Task: estimate the PET-OMAD-S (machine-learned potential) result for NbScN<sub>2</sub>O (Cmmm) (-1% [010] uniaxial strain).
Answer: ΔE vs. the undeformed cell 0.701 meV per atom and uniaxial normal stress (compression negative) -1.314 GPa

Q: What does LDA give for CuAu-ordered AISe (P-4m2) (under biaxial strain of +3% in the (110) plane)?
A: The ΔE vs. the undeformed cell is 5.766 meV per atom and the avg. in-plane stress (+ = tension) is 1.191 GPa.

Q: What does PET-OMAD-S+D3(BJ) (machine-learned potential) give for chalcopyrite silver aluminium diselenide (I-42d) (under biaxial strain of -4.5% in the (100) plane)?
A: The ΔE vs. the undeformed cell is 14.72 meV per atom and the avg. in-plane stress (+ = tension) is -2.319 GPa.

Q: What does PET-OMAD-S (machine-learned potential) give for w-boron nitride (under biaxial strain of -1.2% in the (0001) plane)?
A: The ΔE vs. the undeformed cell is 5.636 meV per atom and the avg. in-plane stress (+ = tension) is -13.08 GPa.

Q: What does BKS (force field) give for SiO2 (C2) (-1% uniaxial strain along [010])?
A: The ΔE vs. the undeformed cell is 0.392 meV per atom and the uniaxial normal stress (compression negative) is -0.699 GPa.

Task: estimate the Tersoff (force field) result for GeSi<sub>7</sub> (R3m) (-3% [0001] uniaxial strain).
Answer: ΔE vs. the undeformed cell 9.692 meV per atom and uniaxial normal stress (compression negative) -5.063 GPa

Q: What does MACE-MPA-0 (machine-learned potential) give for Nb2TiVO8 (Pmmm) (+3% biaxial strain in the (001) plane)?
A: The ΔE vs. the undeformed cell is 24.20 meV per atom and the avg. in-plane stress (+ = tension) is 10.55 GPa.

Q: What does LDA give for sodium hydride (NaH) (Fm-3m) (under biaxial strain of +0.5% in the (001) plane)?
A: The ΔE vs. the undeformed cell is 0.171 meV per atom and the avg. in-plane stress (+ = tension) is 0.368 GPa.

Task: estimate the optB88-vdW result for Ca2H2ClBr (P4mm) (-3% biaxial strain in the (001) plane).
Answer: ΔE vs. the undeformed cell 6.864 meV per atom and avg. in-plane stress (+ = tension) -2.075 GPa

Task: estimate the PBEsol result for Sn<sub>5</sub>Pb<sub>5</sub>S<sub>6</sub>Te<sub>4</sub> (Cm) (under biaxial strain of +1.2% in the (100) plane).
Answer: ΔE vs. the undeformed cell 2.555 meV per atom and avg. in-plane stress (+ = tension) 1.212 GPa

Q: What does CHGNet 0.3.0 (machine-learned potential) give for BaZrNi10 (P6/mmm) (+1% biaxial strain in the (0001) plane)?
A: The ΔE vs. the undeformed cell is 1.984 meV per atom and the avg. in-plane stress (+ = tension) is 2.414 GPa.

Task: estimate the PET-OMAD-S (machine-learned potential) result for Li<sub>5</sub>PS<sub>4</sub>Cl<sub>2</sub> (Amm2) (under biaxial strain of -1% in the (001) plane).
Answer: ΔE vs. the undeformed cell 0.746 meV per atom and avg. in-plane stress (+ = tension) -0.673 GPa

Q: What does optB88-vdW give for double perovskite Ba2MgWO6 (Fm-3m) (+1.6% biaxial strain in the (001) plane)?
A: The ΔE vs. the undeformed cell is 4.829 meV per atom and the avg. in-plane stress (+ = tension) is 3.460 GPa.

Q: What does RPBE+D3 give for rock-salt silver monochloride (Fm-3m) (under +3.38% shear between [110] and [001])?
A: The ΔE vs. the undeformed cell is 0.277 meV per atom and the shear stress τ is 0.114 GPa.

Q: What does PBEsol give for cubic LaAlO<sub>3</sub> (Pm-3m) (+1% [110] uniaxial strain)?
A: The ΔE vs. the undeformed cell is 1.084 meV per atom and the uniaxial normal stress (compression negative) is 3.451 GPa.

Q: What does PW91 give for SiSn (Cm) (under +1.5% shear between [100] and [010])?
A: The ΔE vs. the undeformed cell is 0.554 meV per atom and the shear stress τ is 0.441 GPa.

Task: estimate the Tersoff (force field) result for 4H-carborundum (P6<sub>3</sub>mc) (+1.5% biaxial (0001) strain at constant perpendicular cell length).
Answer: ΔE vs. the undeformed cell 8.468 meV per atom and avg. in-plane stress (+ = tension) 8.681 GPa

Q: What does r²SCAN give for BaLiAs (P-6m2) (under biaxial strain of +2.4% in the (0001) plane)?
A: The ΔE vs. the undeformed cell is 7.942 meV per atom and the avg. in-plane stress (+ = tension) is 2.042 GPa.

Task: estimate the PBE+D3(BJ) result for an isolated sheet of CdMgCl4 (under an in-plane biaxial strain of +1.6%).
Answer: ΔE vs. the undeformed cell 2.420 meV per atom and avg. in-plane σ<sub>2D</sub> (tension > 0) 0.683 N/m

Task: estimate the MACE-MPA-0 (machine-learned potential) result for zinc-blende GaSb (F-43m) (+3% biaxial strain in the (001) plane).
Answer: ΔE vs. the undeformed cell 10.32 meV per atom and avg. in-plane stress (+ = tension) 1.824 GPa

Task: estimate the r²SCAN result for ZnHg<sub>3</sub>Te<sub>4</sub> (P-4m2) (under biaxial strain of +2.4% in the (001) plane).
Answer: ΔE vs. the undeformed cell 4.512 meV per atom and avg. in-plane stress (+ = tension) 0.960 GPa

Task: estimate the PBE result for Al2InGaO6 (No. 164) (under biaxial strain of +0.8% in the (0001) plane).
Answer: ΔE vs. the undeformed cell 1.406 meV per atom and avg. in-plane stress (+ = tension) 2.891 GPa

Task: estimate the PET-OMat-S (machine-learned potential) result for dysprosium orthotantalate (DyTaO<sub>4</sub>) (P2/c) (under biaxial strain of +1% in the (010) plane).
Answer: ΔE vs. the undeformed cell 2.569 meV per atom and avg. in-plane stress (+ = tension) 3.217 GPa

Q: What does PBE give for GaIn<sub>3</sub>N<sub>4</sub> (Pm) (+2% biaxial (001) strain at constant perpendicular cell length)?
A: The ΔE vs. the undeformed cell is 10.67 meV per atom and the avg. in-plane stress (+ = tension) is 5.467 GPa.